Task: estimate the DFT (PBEsol) result for ordered Ga₀.₂₅Al₀.₇₅N [No. 8] (-0.5% biaxial strain in the (001) plane).
Answer: atomic volume 10.6 Å³/atom

Task: estimate the PET-MAD-S 1.6 (machine-learned potential) result for Sr₂Sn₂O₅Te [No. 97] (at 2 GPa).
Answer: atomic volume 16.3 Å³/atom